Th2Al2C3 in No. 12, wavelength: 633, thickness: 10 by DFT-r2SCAN => CIELAB chroma C*_ab 3, solar absorption efficiency of a flat surface 56 %, daylight transmittance at a film thickness of 10 nm 29 %, width of the photon-energy range with indefinite permittivity 0.00 eV, ΔR between polarizations at 633 nm 7 points
HgCrO4 (mercuric chromate) in No. 141 by r²SCAN+rVV10 => magnetization M 0.00 μB/atom